At the r2SCAN level, MgAlAsSe (R3m) (remark: doubtful) shows a CBM effective mass of 0.15 m_e.

According to LDA, CoIrAl (F-43m) (spins parallel) has a volume of 15.0 Å³ per atom.

According to LDA, O8Pb6Si (F-43m, cubic) (on the lattice of Sn6SiO8) has a calculated minimum direct band gap of 2.160 eV.

According to LDA, PdPtSi2 (P4mm, tetragonal) (+0.5% uniaxial strain along [100]) has a calculated bandgap of 0.00 eV.

According to PET-OMat-S (machine-learned potential), Au3Ge (Pmmn, orthorhombic) has a ΔEf of 0.03 eV/atom.

According to AM05, PdY3Zn2 (P4/mmm, tetragonal) has a density of states N(E) averaged over approximately EF ± 0.2 eV of 0.709 states/eV per atom.

At the PBEsol level, Al5Ga2P7 (R3m, rhombohedral) shows a ΔEf of -0.52 eV/atom.

At the PBEsol level, Ni4Pt (I4/mmm, tetragonal) (spins alternating (110) planes) shows a magnetization M of 0.00 μB per atom.

According to PET-OMAD-S (machine-learned potential), Mg6W (Fm-3m, cubic) has a lowest optical-branch frequency at the BZ center (negative for an imaginary mode) of 27.56 1/cm.

According to r2SCAN+rVV10, Mo3NiZr2 (R-3m, rhombohedral) has a volume of 17.0 Å³ per atom.

At the PET-OMAD-S (machine-learned potential) level, Pd10CdGaAs2 (Pmmm) (-1% biaxial strain in the (100) plane) shows a volume of 15.4 Å³ per atom.

At the HSE03 level, bcc tin (at 1.5 GPa) shows a density of states N(E) averaged over approximately EF ± 0.2 eV of 0.519 states/eV per atom and a ⟨vF⟩ of 16.63 10⁵ m/s.

At the HSE06+D3 level, C4H4O2 (P-1, triclinic) shows a longest O–X distance (X = first-shell neighbor) of 1.235 Å.

According to AM05, MnB4 (manganese tetraboride) (Pnnm, orthorhombic) (+3% biaxial strain in the (100) plane) has a density of states N(E) averaged over approximately EF ± 0.2 eV of 0.184 states/eV per atom, a spin polarization ratio near the Fermi energy of -23.71 % and a maximum local spin moment of 0.597 μB.

At the HSE06+D3(BJ) level, NO2 (P21/c) shows a calculated bandgap of 4.16 eV.

At the r2SCAN level, AcBa2Br2LaO4 (Amm2, orthorhombic) shows a theoretical density of 5.788 g/cm^3, a ⟨dNN⟩ of 2.648 Å, a unit-cell edge length a of 6.003 Å, a lattice constant b of 6.003 Å, a unit-cell parameter c of 13.76 Å and an average distance from the Br site to its 22 nearest neighbors of 4.023 Å.